Simulation summary

[r²SCAN] monoclinic Ca2Si5N8 (Cc, #9), neutral nitrogen-site vacancy (V_N), lattice site 4a (0.49 0.14 0.93), μ_N at the N-rich limit: formation energy = 4.72 eV
[r²SCAN] triclinic Rb4CuSi2O7 (1-21) surface (P-1, #2), terminated by O (out of SiO) over Si (out of SiO) and RbO: on-site magnetic moment μ of the outermost Cu atoms = 0.60 Bohr magnetons
[r²SCAN] NdOs2Si2 (I4/mmm), (101) surface, ending in half a plane of Nd over Os: surface formation energy = 2.51 J/m²
[r²SCAN] hexagonal Gd3CuSiS7 (10-10) surface (P63, #173), terminated by S over S and Gd: half the trace of the surface stress tensor (tensile positive) = 0.9 N/m
[r2SCAN with HSE06 band edges] CuAu-ordered GaAlN2, silicon incorporated on the gallium sublattice (Si_Ga), under the most favorable growth conditions for the defect: formation energy E_f of the defect with charge +1 for a Fermi level at the top of the valence band = -2.53 eV, formation energy E_f of the defect with charge 0 for a Fermi level at the top of the valence band = 1.59 eV
[HSE06] rhombohedral CdAlSbS (R3m, #160), silicon incorporated on the aluminum sublattice (Si_Al): (+/0) charge transition level above the VBM = 1.02 eV, (+/0) charge transition level below the CBM = 0.02 eV
[r²SCAN] YScN2 (R-3m), (10-14) surface, ending in YScN2 over YScN2: out-of-plane displacement of outer nitrogen atoms (positive away from the slab centre) = -0.09 Å, out-of-plane displacement of outer yttrium atoms (positive away from the slab centre) = 0.03 Å, out-of-plane displacement of outer scandium atoms (positive away from the slab centre) = -0.16 Å
[r²SCAN] cubic GaSi64 (111) surface (P-43m, #215), terminated by 16 Si over 15 Si and, on the other side, terminated by Ga over 16 Si: mean specific surface energy = 1.48 J/m², isotropic part of the mean tensile surface stress = 0.4 N/m
[r2SCAN with HSE06 band edges] orthorhombic strontium hydroxide (Pnma, #62), strontium-site vacancy (V_Sr) (remark: further charges may be stable): number of unpaired spins in charge state +3 = 1, number of unpaired spins in charge state +2 = 2, number of unpaired spins in charge state +1 = 1, number of unpaired spins in charge state -1 = 1, number of unpaired spins in charge state -2 = 0.00
[r2SCAN+rVV10 with HSE06 band edges] sulvanite-type copper vanadium telluride (P-43m, #215), vanadium on the copper site, under the most favorable growth conditions for the defect: formation energy E_f of the defect with charge +2 for a Fermi level at the top of the valence band = 1.26 eV, formation energy E_f of the defect with charge +1 for a Fermi level at the top of the valence band = 0.94 eV, formation energy E_f of the defect with charge 0 for a Fermi level at the top of the valence band = 1.37 eV, formation energy E_f of the defect with charge -1 for a Fermi level at the top of the valence band = 2.17 eV, formation energy E_f of the defect with charge -2 for a Fermi level at the top of the valence band = 3.22 eV
[r2SCAN+rVV10 with HSE06 band edges] indium phosphide: p-type limit of E_F − E_V = -0.44 eV, depth of the n-type pinning level below E_C = -0.85 eV
[HSE06] cubic perovskite KMnF3 (Pm-3m), (210) surface, ending in half a plane of KF over MnF2, from the bulk band edges: ionization energy = 5.36 eV
[r2SCAN+rVV10] erniggliite (Tl2SnAs2S6), (0001) slab, terminated by Tl over 3 S: surface formation energy = 0.20 J/m²
[r²SCAN] diamond-cubic Ge (Fd-3m), Ga on Ge's site next to S on Ge's site: binding energy (energy released on pairing) for (Ga_Ge-S_Ge)[+] from Ga_Ge[-] + S_Ge[2+] = 1.00 eV
[r2SCAN+rVV10 with HSE06 band edges] monoclinic Ag2CdSiTeSe3 (Cm, #8), strontium incorporated on the silver sublattice (Sr_Ag), under the most favorable growth conditions for the defect: formation energy E_f of the defect with charge +1 for a Fermi level at the top of the valence band = 0.74 eV, formation energy E_f of the defect with charge 0 for a Fermi level at the top of the valence band = 1.93 eV
[r²SCAN] CuScAs2O7 (C2), (001) surface, ending in half a plane of O over As: E_vac − E_F = 6.85 eV
[r²SCAN] CsCl-type GdCu (100) surface, terminated by a half layer of Cu over Gd: half the trace of the surface stress tensor (tensile positive) = 0.6 N/m
[r2SCAN with HSE06 band edges] BaSi2O5 (C2/c), Cr on Si's site, site 8f at 0.07 0.11 0.77: (2+/+) charge transition level above the VBM = 0.78 eV, (2+/+) charge transition level below the CBM = 5.79 eV, (+/0) charge transition level above the VBM = 2.09 eV, (+/0) charge transition level below the CBM = 4.48 eV, (0/-) charge transition level above the VBM = 4.38 eV, (0/-) charge transition level below the CBM = 2.20 eV
[r2SCAN+rVV10] monoclinic BiInTeS2 (P21/m, #11): monolayer ionization energy = 5.47 eV, monolayer electron affinity = 4.21 eV, layer height h from lowest to highest nucleus = 6.42 Å, center-to-center distance between adjacent layers in the bulk = 6.70 Å, minimum interlayer atom–atom distance = 3.29 Å
[r2SCAN+rVV10 with HSE06 band edges] tetragonal In2AsP (I-42d, #122), phosphorus-site vacancy (V_P) (remark: further charges may be stable): (+/-) charge transition level above the VBM = 0.69 eV, (+/-) charge transition level below the CBM = 0.22 eV
[r2SCAN with HSE06 band edges] monoclinic TiSnO4 (Cm, #8), tin-site vacancy (V_Sn), 2a site at (0.68, 0, 0.65): ZPL energy for electron capture by the 0 charge state = 2.38 eV, E_rel (e⁻ capture at q = 0) = 1.55 eV, mean energy of the phonons coupled to electron capture by a center of charge 0 = 72 meV, Huang–Rhys factor S (lower bound, electron capture, q = 0) = 21.6, configuration-coordinate crossing-point barrier for electron capture by the 0 charge state = 0.11 eV
[HSE06] tetragonal Cu2GaAlSe4 (103) surface (I-42m, #121), terminated by a half layer of Cu over Se and Al, from the bulk band edges: EA = 4.22 eV
[r2SCAN+rVV10] hexagonal Nb3Te4 (P63/m, #176), Nb/Te site exchange, charge: 0: energy required to interchange two atoms on nearby lattice sites = 5.66 eV
[r²SCAN] orthorhombic TiPdSi (100) surface (Pnma, #62), terminated by Ti over Pd: E_vac − E_F = 3.01 eV